Task: estimate the DD-PBE0 on HSE06 geometries result for Os incorporated on the Ti sublattice in rutile titania (charge +1, spin 3/2, about D2h symmetry, nucleus: O with 3 Ti at 1.89 to 2.01 Å, 4.61 Å from the atom with the most spin, mean of 4 alike) (remark: the sign means little, as η is near 1).
Answer: ¹⁷O quadrupolar coupling constant CQ 1.44 MHz

Q: What does DD-PBE0 on HSE06 geometries give for a C–Mg defect pair (C_N–Mg_Si) in beta-silicon nitride (q = 0, S = 1/2, 3-fold coordinated N site with a mean Si–N distance of 1.73 Å, approximate C1 symmetry)?
A: The total carbon spin population is 0.68 electrons, the total magnesium spin population is 0.05 electrons, the total nitrogen spin population is 0.21 electrons and the total silicon spin population is 0.05 electrons.

Task: estimate the r²SCAN+rVV10 on r²SCAN geometries result for one impact of a neutral 35 eV Ar atom on F/Si(100) at a coverage of 13.5 atoms/nm² (starting from the clean p(2×2) buckled-dimer surface) (perpendicular incidence, path 0.72 Å from F lying 1.0 Å above the top and 1.81 Å from Si lying 0.2 Å below the top, slab temperature 0 K, at the time of largest force on the projectile) (remark: not checked against measurements; one trajectory, not a mean).
Answer: potential energy referenced to the undisturbed surface and a distant projectile 11.54 eV

Task: estimate the RPBE result for germanium(IV) nitride [P6_3/m] (β-Si3N4-type phase, tensile loading in the [10-10] direction, all other stresses zero) (remark: not checked against measurements).
Answer: nominal tensile strain at the stress maximum 21.2 %

Q: What does harmonic transition-state theory on r²SCAN+rVV10//rev-vdW-DF2 give for decomposition of SiH3Cl* to SiH3* + Cl* on Co/Si-terminated CoSi(100) preloaded with 1.9 (EtCp)/nm² (surface cell area 1.56 nm²) (remark: the same calculation in rev-vdW-DF2 missed its lab check on clean surfaces' barriers; it may split as it lands; the slab's lower magnetic state isn't used)?
A: The lg(k_fwd/s⁻¹) at 200 °C is 9.1, the lg(k_fwd/s⁻¹) at 300 °C is 9.7 and the lg(k_fwd/s⁻¹) at 400 °C is 10.2.

Q: What does transition-state theory on RPBE with r²SCAN+rVV10's prefactor give for an isolated Mo adatom at the B-type step (triangular microfacet) on Re(0001) (remark: the same calculation in r2SCAN+rVV10 missed its lab check on barriers)?
A: The terrace hopping rate per path at 25 °C is 1.5e+07 s⁻¹, the terrace hopping rate per path at 100 °C is 1.7e+08 s⁻¹, the terrace hopping rate per path at 250 °C is 2.6e+09 s⁻¹ and the terrace hopping rate per path at 400 °C is 1.2e+10 s⁻¹.

Task: estimate the harmonic transition-state theory on optB88-vdW//rev-vdW-DF2 result for decomposition of SiH3Cl* to SiH3* + Cl* on Ni/Si-terminated NiSi(111) preloaded with 1.9 (EtCp)/nm² (surface cell area 1.54 nm²) (remark: the same calculation in rev-vdW-DF2 missed its lab check on clean surfaces' barriers).
Answer: lg(k_rev/s⁻¹) at 300 °C, site-normalised, unit coverages -1.7 and base-10 logarithm of the reaction probability per incident gas molecule at 300 °C, if not blocked by the layer -1.5

Q: What does DFT-HSE06 give for Al on Mg's site next to B on Mg's site in MgO [Fm-3m] (charge +1, spin 1/2, about Cs symmetry, nucleus: O with 1 B at 1.53 Å and 5 Mg at 2.09 to 2.39 Å, 1.53 Å from the atom with the most spin, mean of 2 alike)?
A: The integrated p spin density inside the atomic PAW sphere is 0.021 electrons.

Q: What does LAK ΔSCF on r²SCAN geometries give for an N atom (bonded to 6 Ti at 2.13 to 2.17 Å; 3.0 Å from the defect's centre; 3.5 Å into the electrode from the electrode's outer plane that the polarization points towards) at O on N's site (3.5 Å into the electrode from the electrode's outer plane that the polarization points towards) in a stack of orthorhombic Hf0.5Zr0.5O2 between TiN(111) electrodes (remark: atoms' shifts narrowly missed their lab check; one small model of the interface; the stack's own moments are left out)?
A: The N 1s CLS vs. the same atom with the defect absent is 0.05 eV.

Q: What does r²SCAN ΔSCF give for an O atom (neighbours Ga at 1.86 Å (which has 4 O), Ga at 1.88 Å (4 O), In at 2.10 Å (6 O); 2.23 Å from the defect) at an O vacancy (charge 0; the missing O was bonded to 3 In and 1 Ga; nearest metals In at 1.7 Å, Ga at 2.1 Å, In at 2.3 Å, In at 2.4 Å and Ga at 3.0 Å) in amorphous In-Ga oxide (In:Ga = 1:2) (remark: not checked against measurements; a learned potential made the glass)?
A: The O 1s XPS binding energy shift vs. the mean over O atoms in the defect-free film is 0.61 eV.

Q: What does RPBE//rev-vdW-DF2 give for the reaction N2H4* → NH2NH* + H* on Rh(211) precovered with 1.7 (EtCp) per nm² (1.78 nm² cell)?
A: The activation energy (Ea) relative to the adsorbed reactant state is 0.82 eV and the ETS − E(separately adsorbed products) is 1.19 eV.

Q: What does DFT-HSE06 give for Si on Al's site next to Zn on Al's site in alpha-Al2O3 [R-3c] (charge -1, spin 1/2, about C1 symmetry, nucleus: Zn with 6 O at 1.92 to 2.20 Å, part of the defect, 3.48 Å from the atom with the most spin) (remark: this charge is never the stable one; the isotropic part lacks core polarization)?
A: The ⁶⁷Zn principal hyperfine coupling constant (smallest in magnitude) is 6.49 MHz, the intermediate-magnitude principal value of the ⁶⁷Zn hyperfine tensor is 6.59 MHz and the ⁶⁷Zn principal hyperfine coupling constant (largest in magnitude) is 7.32 MHz.

Q: What does rev-vdW-DF2 give for the band of the Hf-O stretch of O bonded to Hf (one mode per cell) at the reacting site after the step O-HfCl3* + O → O-HfOCl2* + Cl (earlier: HfCl4 binds at O-H and loses Cl as HCl) on Q³ α-cristobalite SiO2(101) surface (4.9 SiOH nm⁻²) (cell area 1.6 nm²) (remark: not checked against measurements; the product may have lower forms)?
A: The absolute IR intensity A per cell (E-field perpendicular to the surface) is 11 km/mol.

Task: estimate the ωB97X-D3(BJ) result for the first-order saddle point on the gas-phase ligand-exchange pathway from PtCl2(CO)2 + GeH4 to PtHCl(CO)2 + GeH3Cl (singlet channel, step 2 out of 2).
Answer: r(Ge–Cl) for the bond made in the reaction 2.43 Å and Mayer bond order for the germanium–chlorine bond established in the course of the reaction 0.66

Task: estimate the r²SCAN+rVV10 result for a C atom (in C2H6NZr; bonded to 3 H and N; one of 2 alike) of the adsorbed product of the step O-H* + (O)2Zr(NMe2)2* → (O)3Zr(NMe2)* + HNMe2 (earlier: Zr(NMe2)4 binds at O-H and loses NMe2 as HNMe2, then the grafted group loses NMe2 as HNMe2 to another O-H) on hydroxylated monoclinic ZrO2(-111) surface (4.5 bridging OH/nm²) (areal coverage of 0.75 per square nanometer) (remark: the product may have lower forms).
Answer: C-H bond length (min) 1.09 Å, maximum bond distance r_max(C–H) 1.10 Å, length of the C–N bond 1.44 Å and z coordinate relative to the highest non-hydrogen atom of the slab without adsorbate 4.0 Å

Q: What does rev-vdW-DF2 on r²SCAN+rVV10 geometries give for one NO molecule in Si28B24N54C8H10 model of amorphous SiBCN with 8 at.% hydrogen (remark: not checked against measurements; the glass is a bond-switching model; the search can miss sites where the gas takes an electron or reacts; for the intact gas, which may also react with the glass; in some cells counted from a lower form of the glass, or a structure isn't fully relaxed, or another electronic state may be lower)?
A: The ΔE_sol (free gas → lowest-energy site, negative if exothermic, median over 5 cells) is -0.44 eV.